Calculated properties

dissociative electron ionisation of isolated C₂H₃Cl (products: CHCl, CH₂⁺, 2 e⁻), parent molecule: chloroethylene by PBE0-D3(BJ)//ωB97X-D3(BJ) (remark: a ground state's spin is unsure) => thermochemical threshold at 0 K 17.56 eV
gas-phase dissociative electron attachment e⁻ + Ni(MeCp)(OH) → Ni(OH) + MeCp⁻ by r²SCAN-D4//ωB97X-D3(BJ) (remark: not checked against measurements) => thermochemical threshold at 0 K 2.11 eV
gas-phase ion-pair formation e⁻ + SiMe3(OH) → SiMe3⁺ + OH⁻ + e⁻ by CCSD(T)//ωB97X-D3(BJ) (remark: not checked against measurements) => thermochemical threshold at 0 K 10.10 eV
gas-phase dissociative ionization e⁻ + MoCp(NH2)2 → Mo(NH2)2 + Cp⁺ + 2 e⁻ by r²SCAN-D4//ωB97X-D3(BJ) (remark: not checked against measurements; a ground state's spin is unsure) => thermochemical threshold at 0 K 11.44 eV
gas-phase dissociative electron attachment e⁻ + Zn(OH)(Me-amd) → Zn(OH) + Me-amd⁻, Me-amd: N,N'-dimethylacetamidinato by B2GP-PLYP-D3(BJ)//ωB97X-D3(BJ) (remark: not checked against measurements) => thermochemical threshold at 0 K 1.98 eV
the gas-phase dissociative electron attachment e⁻ + SeMe(SH) → Se(SH) + CH3⁻ by ωB97M-V//ωB97X-D3(BJ) (remark: not checked against measurements) => thermochemical threshold at 0 K 2.33 eV
the gas-phase dissociative electron attachment e⁻ + ReMe4 → ReMe3⁻ + CH3 by ωB97M-V//ωB97X-D3(BJ) (remark: not checked against measurements) => thermochemical threshold at 0 K 2.11 eV
gas-phase dissociative ionization e⁻ + phenol → OPh + H⁺ + 2 e⁻ by PBE0-D3(BJ)//ωB97X-D3(BJ) => thermochemical threshold at 0 K 17.19 eV
gas-phase dissociative ionization e⁻ + TaCl4(OSiMe3) → TaCl3(OSiMe3)⁺ + Cl + 2 e⁻ by PBE0-D3(BJ)//ωB97X-D3(BJ) (remark: not checked against measurements) => thermochemical threshold at 0 K 10.08 eV
dissociative electron capture by HfF(OH)₃ in the gas phase giving HfF(OH)₂ + OH⁻ by r²SCAN-D4//ωB97X-D3(BJ) (remark: not checked against measurements) => thermochemical threshold at 0 K 3.94 eV
the gas-phase dissociative electron attachment e⁻ + Ta(NtBu)(NEt2)2 → Ta(NEt2)2⁻ + NtBu by PBE0-D3(BJ)//ωB97X-D3(BJ) (remark: not checked against measurements; a ground state's spin is unsure) => thermochemical threshold at 0 K 5.76 eV
gas-phase dissociative ionization e⁻ + Al(iPr)Cl → Al(iPr) + Cl⁺ + 2 e⁻ by CCSD(T)//ωB97X-D3(BJ) (remark: not checked against measurements) => thermochemical threshold at 0 K 16.52 eV
dissociative electron attachment to gas-phase CF₃CHO producing CF₃⁻ and HCO, parent molecule: trifluoroacetaldehyde by ωB97M-V//ωB97X-D3(BJ) (remark: not checked against measurements) => thermochemical threshold at 0 K 1.72 eV
the gas-phase ion-pair formation e⁻ + SbF2Br → SbFBr⁺ + F⁻ + e⁻ by ωB97M-V//ωB97X-D3(BJ) (remark: not checked against measurements) => thermochemical threshold at 0 K 9.73 eV
gas-phase dissociative electron attachment e⁻ + GeMe2(CF3) → GeMe(CF3)⁻ + CH3 by PBE0-D3(BJ)//ωB97X-D3(BJ) (remark: not checked against measurements) => thermochemical threshold at 0 K 0.70 eV
the gas-phase ion-pair formation e⁻ + MoO2(acac)2 → MoO(acac)2⁺ + O⁻ + e⁻, acac: acetylacetonato by B2GP-PLYP-D3(BJ)//ωB97X-D3(BJ) (remark: not checked against measurements) => thermochemical threshold at 0 K 9.75 eV